First-principles data

Task: estimate the r²SCAN ΔSCF on r²SCAN+rVV10 geometries result for an F atom (bonded to Ti of the surface; one of 2 alike) of the adsorbed product of the step WF5* → WF4* + F* (earlier: WF6 dissociates at its bond to F) on clean TiN(100) (surface concentration Γ = 0.86 nm⁻²) (remark: not checked against measurements; the product may have lower forms).
Answer: core-level F 1s binding-energy shift (relative to F bonded to W in gaseous WF6, after adding the adsorbate-free surface's work function) -6.73 eV, initial-state part of the F 1s shift (relative to F bonded to W in gaseous WF6, after adding the adsorbate-free surface's work function) -4.09 eV and final-state (screening) part of the F 1s shift (relative to F bonded to W in gaseous WF6, after adding the adsorbate-free surface's work function) -2.64 eV

Task: estimate the HSE06 ΔSCF on r²SCAN+rVV10 geometries result for an F atom (bonded to Mo; one of 3 alike) of intact adsorbed MoF6 on amorphous HfO₂ bearing 6.7 fluorine atoms per square nanometer (surface concentration Γ = 0.84 nm⁻²) (remark: not checked against measurements; one small patch, and a learned potential made the glass; the surface is metastable, as it has a lower form; a bond of the surface opens; less sure, as electrons probably drifted into a level that the hole pulls down).
Answer: core-level F 1s binding-energy shift (relative to F bonded to Mo in gaseous MoF6) -2.53 eV

Task: estimate the PBEsol ΔSCF on r²SCAN+rVV10 geometries result for an F atom (bonded to C; one of 6 alike) of intact adsorbed hexafluoroacetylacetone (enol) on bare GaN(10-10) (coverage 1.01 per nm²) (remark: not checked against measurements; at best metastable, as a reacted form is lower).
Answer: core-level F 1s binding-energy shift (relative to F bonded to C in gaseous Hhfac, a mean over 6 such atoms) -1.73 eV

Q: What does RPBE ΔSCF on r²SCAN+rVV10 geometries give for an F atom (bonded to Ru of the surface; F-surface Ru 2.10 Å) of reacted ClF3 (split into ClF2 (on Ru) and F (on Ru)) on Ru(0001) with 1 ML of H in fcc sites (surface concentration Γ = 0.99 nm⁻²) (remark: not checked against measurements; other products may be lower)?
A: The core-level F 1s binding-energy shift (relative to F bonded to Cl in gaseous ClF3, a mean over 3 such atoms, after adding the adsorbate-free surface's work function) is -5.62 eV.

Q: What does HSE06 ΔSCF on r²SCAN+rVV10 geometries give for an F atom (bonded to C, and to Zr of the surface) of intact adsorbed octafluorocyclobutane on surface-hydroxylated m-ZrO₂(1̄11) (4.5 OH_br/nm²) (surface concentration Γ = 0.75 nm⁻²) (remark: not checked against measurements)?
A: The core-level F 1s binding-energy shift (relative to F bonded to C in gaseous C4F8) is -0.77 eV.

Task: estimate the r²SCAN ΔSCF on r²SCAN+rVV10 geometries result for an F atom (bonded to Si; one of 2 alike) of intact adsorbed SiF4 on TiO₂(101) (anatase, clean surface) (surface concentration Γ = 0.86 nm⁻²) (remark: not checked against measurements; at best metastable, as a reacted form is lower).
Answer: core-level F 1s binding-energy shift (relative to F bonded to Si in gaseous SiF4) -3.04 eV, initial-state part of the F 1s shift (relative to F bonded to Si in gaseous SiF4) -1.50 eV and final-state (screening) part of the F 1s shift (relative to F bonded to Si in gaseous SiF4) -1.54 eV

Q: What does PBEsol ΔSCF on r²SCAN geometries give for Sn on Ge's site next to interstitial F in diamond-cubic Ge [Fd-3m] (at the measured lattice, charge +1, atom: F with 1 Ge at 1.88 Å and 1 Sn at 2.08 Å, part of the defect) (remark: such values missed their lab check, which had only other elements; one k-point can split like atoms by about 0.3 eV)?
A: The core-level F 1s binding-energy shift (relative to interstitial F at charge -1) is 3.30 eV.

Task: estimate the HSE06 ΔSCF on r²SCAN+rVV10 geometries result for an F atom (bonded to 2 Zn of the surface) of reacted MoF6 (split into F5MoO (with O from the slab, on Zn) and F (on Zn)) on fluorinated hexagonal (wurtzite) ZnO(101̄0) with a surface F density of 11.9 nm⁻² (surface concentration Γ = 0.75 nm⁻²) (remark: not checked against measurements; the surface is metastable, as it has a lower form; other products may be lower).
Answer: core-level F 1s binding-energy shift (relative to F bonded to Mo in gaseous MoF6) -1.26 eV

Task: estimate the r²SCAN ΔSCF on r²SCAN+rVV10 geometries result for an F atom (in C5HF6O2; bonded to C; one of 6 alike) of reacted hexafluoroacetylacetone (enol) (split into C5HF6O2 (on In) and H (on O)) on fluorinated bixbyite-type In₂O₃(111) with 3.4 F atoms/nm² in bridge sites (surface concentration Γ = 0.56 nm⁻²) (remark: not checked against measurements; other products may be lower).
Answer: core-level F 1s binding-energy shift (relative to F bonded to C in gaseous Hhfac, a mean over 6 such atoms) -0.88 eV, initial-state part of the F 1s shift (relative to F bonded to C in gaseous Hhfac, a mean over 6 such atoms) 0.09 eV and final-state (screening) part of the F 1s shift (relative to F bonded to C in gaseous Hhfac, a mean over 6 such atoms) -0.97 eV

Q: What does PBEsol ΔSCF on r²SCAN+rVV10 geometries give for an F atom (bonded to C; one of 2 alike) of intact adsorbed CF2 on amorphous Al₂O₃ bearing 7.2 fluorine atoms per square nanometer (surface concentration Γ = 0.90 nm⁻²) (remark: not checked against measurements; one small patch, and a learned potential made the glass; the surface is metastable, as it has a lower form; at best metastable, as a reacted form is lower; less sure, as electrons probably drifted into a level that the hole pulls down)?
A: The core-level F 1s binding-energy shift (relative to F bonded to C in gaseous CF2) is 0.31 eV.

Q: What does PBEsol ΔSCF on r²SCAN geometries give for the F_C-Sc_Si associate in 4H-silicon carbide (4H polytype, charge +2, on the C site with 4 Si at 1.88 to 1.90 Å and the Si site with 4 C at 1.88 to 1.89 Å, atom: F with 3 Si at 1.87 to 2.35 Å and 1 Sc at 2.09 Å, part of the defect) (remark: such values missed their lab check, which had only other elements)?
A: The core-level F 1s binding-energy shift (relative to F on C's site at charge +1) is 0.92 eV.